Simulation summary

- F6Ge2Pb (space group C2/m), (010) facet, 10.4 Å slab: HISS+SOC (remark: doubtful: it includes the strain energy of another functional's geometry) surface energy -0.01 J/m^2
- Ga5N2P2As (space group Imm2), (100) surface, 3.6 Å film: HISS calculated band gap E_g 1.69 eV